Calculated properties

With RPBE//rev-vdW-DF2, we obtain for the reaction Ti(NH)F4* → TiF4* + NH* on N/Ti-terminated TiN(100) (remark: this method puts whole depositions too far uphill) an energy of reaction with all species adsorbed separately of 0.79 eV.

With rev-vdW-DF2, we obtain for the reaction of adsorbed MoO$_{2}$Cl$_{2}$ with adsorbed BH$_{2}$ to form adsorbed MoO$_{2}$Cl and BH$_{2}$Cl on Mo(321) (remark: this method puts whole depositions too far uphill) an energy of reaction with all species adsorbed separately of 0.88 eV.

Calculations on the reaction Ru(dmbd)(CO)3 → Ru(dmbd)(CO)2* + CO (Ru(dmbd)(CO)3 = tricarbonyl(2,3-dimethylbutadiene)ruthenium) at a full inhibitor layer of (dimethylamino)trimethylsilane (bound by SiMe3(NMe2) + H* → SiC3H9* + C2H7N; 0.7 per nm²) on methylated a-SiO$_{2}$ slab modeling SiOCH, bearing 2.8 Si-CH$_{3}$ groups and 1.4 OH groups per nm² (surface cell area 1.45 nm²) with HSE06-D3(BJ)//r²SCAN+rVV10 (remark: not checked against measurements; a product has no bond to the surface, and might desorb; one patch of a glass that a learned potential made; the slab may have a lower form) yield an energy of the adsorbed products relative to the separated reactants of 0.99 eV and a reaction energy between isolated reactants and isolated products of 1.18 eV.

With rev-vdW-DF2, we obtain for *CH$_{3}$C(O)NCH$_{2}$ + *O → *CH$_{3}$C(O)NCH + *OH on Cu(111) (remark: not checked against measurements) an energy of reaction with all species adsorbed separately of 0.20 eV.

With optB88-vdW//rev-vdW-DF2, we obtain for BCl* → B* + Cl* on Rh(111) (remark: not checked against measurements) an energy of reaction with all species adsorbed separately of 0.31 eV.

Calculations on the H-transfer step from adsorbed NHNH to the Ru(10-15) surface, NHNH* → NHN* + H* with rev-vdW-DF2 (remark: not checked against measurements) yield an energy of reaction with all species adsorbed separately of -0.47 eV.

With rev-vdW-DF2//r²SCAN+rVV10, we obtain for the etch step (*Si)SiCl3 + *Si-Cl → *Si-*Si + SiCl4(g) (SiCl4 leaving, with a neighbour's Cl; once the site has reacted with 2 Cl2) on Si(100)-(2×1), with one Cl on each dimer atom (1.18 nm² cell) (remark: not checked against measurements; includes the strain of a crowded layer) an energy change of the step to separated products, at the best site found of -1.05 eV and a reaction energy with the products still adsorbed of -0.54 eV.

Calculations on the etch step (*N)2SiF2 + HF(g) + NH3(g) → (*N)SiF3 + *NH + NH3(g) (HF breaking the Si-N back bond, with NH3 as the proton's relay; once the site has reacted with 1 HF) on amorphous Si3N4 with 4.3 F and 4.3 NH per nm² (at the Si that starts bonded to F at 1.58, F at 1.58, N at 1.72 and N at 1.74 Å, whose 1.72 Å bond breaks, 1.16 nm² cell) with r²SCAN+rVV10 (remark: not checked against measurements; its edge-sharing tetrahedra may be unusually reactive; one patch of a glass that a learned potential made; one site of one small amorphous model; the surface is metastable, as it has a lower form) yield a ΔE$_{rxn}$ with reactants and products at infinite separation of -1.09 eV and an energy of reaction from infinitely separated reactants to surface-bound products prior to desorption of -1.53 eV.

With r²SCAN+rVV10, we obtain for the reaction phenol → OPh* + H* (by O-H scission) on clean W(110) surface (surface cell area 1.13 nm²) (remark: not checked against measurements) an energy of the adsorbed products relative to the separated reactants of -4.28 eV.

Calculations on cleavage of a bond to Cl in SiClN(C(CH$_{3}$)(NCH$_{3}$))(CH$_{3}$)* forming SiN(C(CH$_{3}$)(NCH$_{3}$))(CH$_{3}$)* and Cl* on δ-Ni$_{2}$Si(100) with Ni termination (lattice constants b < a < c) with RPBE//rev-vdW-DF2 (remark: not checked against measurements; the surface itself rearranges) yield an energy of reaction with all species adsorbed separately of -0.29 eV.

With RPBE//rev-vdW-DF2, we obtain for *H$_{2}$O$_{2}$ + *Cl → *OOH + *HCl on Ir(111) (remark: not checked against measurements) an energy of reaction with all species adsorbed separately of 0.96 eV.